Computed values

With r2SCAN, we obtain for Mg4 Si3 Sr1 (No. 123) a B0 of 57 GPa.